Calculated properties

At the r²SCAN level, monoclinic (P21/c) ZrO2 with Ge on 6.25% of the cation sites (clamped to the polar phase's (111) plane at +3% biaxial strain, in its own lowest orientation, one quasi-random Zr30Ge2O64 cell) (remark: not checked against measurements) shows a mean static k value at fixed strain of 21.8, an out-of-plane static permittivity at fixed strain, long axis about 55° and twofold axis about 55° from the film normal, with the normal inside the obtuse monoclinic angle of 21.4, an average ion-clamped dielectric constant ε_∞ of 4.93, an ε_min^S (static, smallest principal value) of 17.6, an intermediate principal low-frequency dielectric constant at constant strain, ionic plus electronic of 22.6 and a largest principal low-frequency dielectric constant, clamped (fixed strain) of 25.2.
According to r2SCAN+rVV10, Ge(100)-(2×1), with one H on each dimer atom (remark: a thin slab's edges, which may be those of its other face) has an E_VBM − E_vac of -4.90 eV and a CBM vs. vacuum of -3.60 eV.